| formula | symmetry | system | method | remark | result |
|---|---|---|---|---|---|
| hexagonal YFe₂ | P6₃/mmc | ferromagnetically ordered | DFT (PBEsol) | - | cell parameter a 5.060 angstrom; c 8.217 angstrom; mass per unit volume 7.313 g/cm^3; mean nearest-neighbor separation 2.655 angstrom |
| tetragonal Fe₂PtPd | P4/mmm | biaxial ε∥ = -3%, (100) plane | DFT (r2SCAN) | - | electronic density of states near the Fermi level (within about 0.2 eV) 0.552 states/eV per atom; mean magnitude of the group velocity on the Fermi surface 4.722 10⁵ m/s; spin polarisation in the vicinity of the Fermi level -57.61 %; maximum local spin moment 3.163 μB |
| KI | - | sheet, on the lattice of TlI | SCAN | - | calculated minimum vertical band gap 4.762 eV |
| wurtzite SiGe | P63mc | -4.5% uniaxial strain along [11-20], other dimensions held | DFT (PBE) | - | wavenumber of the lowest-lying optical phonon at the Brillouin zone centre (negative if imaginary) 67.61 cm⁻¹ |
| monoclinic Sc₂InAlN₄ | Cm | under 10 GPa | RPBE | - | calculated minimum vertical band gap 1.622 eV |
| cubic EuPdCdIn | F4̄3m | - | MACE-MPA-0 (machine-learned potential) | without LO-TO splitting | highest-frequency Γ mode without LO–TO splitting 121 cm⁻¹ |
| trigonal NbMoSe₃S | P3m1 | - | r2SCAN+rVV10 | - | density of states at the Fermi energy 0.475 states/eV per atom |
| trigonal HfSSe | P3m1 | - | PBE+D3(BJ) | - | average volume per atom 23 A^3/atom |
| cubic Si₅Ge₃ | P4̄3m | -1.5% [110] uniaxial strain | GFN1-xTB (tight binding) | - | average volume per atom 23 A^3/atom |
| tetragonal WMo₄ | I4/mmm | - | DFT (r2SCAN) | - | calculated VBM–CBM gap 0.0 eV |
| rhombohedral CsLiNb₂Se₆ | R32 | - | MACE-MPA-0 (machine-learned potential) | without LO-TO splitting | highest-frequency Γ mode without LO–TO splitting 244 cm⁻¹ |
| orthorhombic ScCr₂C₂ | Fddd | - | DFT (PBE) | - | net magnetization 0.0 μB per atom |